r²SCAN predicts that GeS$_2$O$_8$ in R3 has a strongest infrared line wavenumber of 1002 1/cm, a band strength A of the most intense IR absorption of 2007 km/mol, a combined IR intensity of all vibrational modes of 8462 km/mol and a highest polar LO phonon frequency of 1410 1/cm.

r²SCAN gives MgNH in P6/m a strongest infrared line wavenumber of 431 1/cm, a band strength A of the most intense IR absorption of 224 km/mol, a combined IR intensity of all vibrational modes of 1302 km/mol and a highest polar LO phonon frequency of 3440 1/cm.

r²SCAN predicts that TeO$_2$ in Fdd2 has a strongest infrared line wavenumber of 270 1/cm, a band strength A of the most intense IR absorption of 1300 km/mol, a combined IR intensity of all vibrational modes of 3139 km/mol and a highest polar LO phonon frequency of 749 1/cm.

r²SCAN predicts that Pb$_2$C$_2$O$_4$Cl$_2$ in C2/m has a strongest infrared line wavenumber of 1649 1/cm, a band strength A of the most intense IR absorption of 4004 km/mol, a combined IR intensity of all vibrational modes of 6206 km/mol and a highest polar LO phonon frequency of 1731 1/cm.

r²SCAN+rVV10 and r²SCAN gives ZrAg$_2$Cs$_2$Te$_4$ in C222 a strongest infrared line wavenumber of 227 1/cm, a band strength A of the most intense IR absorption of 129 km/mol, a combined IR intensity of all vibrational modes of 499 km/mol and a highest polar LO phonon frequency of 237 1/cm.

r²SCAN and PBEsol+U predicts that YZr4O9 in P1 has a strongest infrared line wavenumber of 383 1/cm, a band strength A of the most intense IR absorption of 2141 km/mol, a combined IR intensity of all vibrational modes of 16917 km/mol and a highest polar LO phonon frequency of 677 1/cm.

r²SCAN+U+rVV10 and HSE06 gives CrRbCl$_3$ in P$\bar{1}$ a strongest infrared line wavenumber of 311 1/cm, a band strength A of the most intense IR absorption of 122 km/mol, a combined IR intensity of all vibrational modes of 532 km/mol and a highest polar LO phonon frequency of 341 1/cm.

r²SCAN gives Zn$_3$CaF$_8$ in Cm a strongest infrared line wavenumber of 360 1/cm, a band strength A of the most intense IR absorption of 345 km/mol, a combined IR intensity of all vibrational modes of 2807 km/mol and a highest polar LO phonon frequency of 546 1/cm.

r²SCAN+U and HSE06 gives cordylite-(Ce) NaBaCe$_2$C$_4$O$_{12}$F a strongest infrared line wavenumber of 1413 1/cm, a band strength A of the most intense IR absorption of 8570 km/mol, a combined IR intensity of all vibrational modes of 15542 km/mol and a highest polar LO phonon frequency of 1564 1/cm.

r²SCAN gives RuSeS in Pmn21 a strongest infrared line wavenumber of 311 1/cm, a band strength A of the most intense IR absorption of 202 km/mol, a combined IR intensity of all vibrational modes of 989 km/mol and a highest polar LO phonon frequency of 398 1/cm.

r²SCAN gives BeMgS$_2$ in I$\bar{4}$2d a strongest infrared line wavenumber of 520 1/cm, a band strength A of the most intense IR absorption of 657 km/mol, a combined IR intensity of all vibrational modes of 2108 km/mol and a highest polar LO phonon frequency of 590 1/cm.

r²SCAN gives Ti$_2$HfSr$_3$O$_9$ in P$\bar{3}$m1 a strongest infrared line wavenumber of 62 1/cm, a band strength A of the most intense IR absorption of 7123 km/mol, a combined IR intensity of all vibrational modes of 26073 km/mol and a highest polar LO phonon frequency of 823 1/cm.

r²SCAN+rVV10 and r²SCAN gives AgLa$_5$Se$_8$ in I$\bar{4}$ a strongest infrared line wavenumber of 131 1/cm, a band strength A of the most intense IR absorption of 894 km/mol, a combined IR intensity of all vibrational modes of 4327 km/mol and a highest polar LO phonon frequency of 209 1/cm.

r²SCAN predicts that K$_2$NaCoC$_6$N$_6$ in P2$_1$/c has a strongest infrared line wavenumber of 2176 1/cm, a band strength A of the most intense IR absorption of 334 km/mol, a combined IR intensity of all vibrational modes of 1960 km/mol and a highest polar LO phonon frequency of 2184 1/cm.

r²SCAN+rVV10 and r²SCAN gives Ga3AsTeSe2 in Cm a strongest infrared line wavenumber of 279 1/cm, a band strength A of the most intense IR absorption of 255 km/mol, a combined IR intensity of all vibrational modes of 1324 km/mol and a highest polar LO phonon frequency of 297 1/cm.

r²SCAN predicts that Ca$_3$B$_2$S$_6$ in C2/c has a strongest infrared line wavenumber of 875 1/cm, a band strength A of the most intense IR absorption of 980 km/mol, a combined IR intensity of all vibrational modes of 5019 km/mol and a highest polar LO phonon frequency of 904 1/cm.